Calculated properties

According to DFT (PBE), tetragonal PrPt$_3$Si (P4mm, No. 99) has a formation energy per atom of -1.04 eV per atom.
According to r2SCAN meta-GGA, rock-salt CsH (Fm-3m) has a formation energy per atom of -0.26 eV per atom. In experiments on it, the formation enthalpy is -54.2 kJ/mol (rock-salt, 298 K).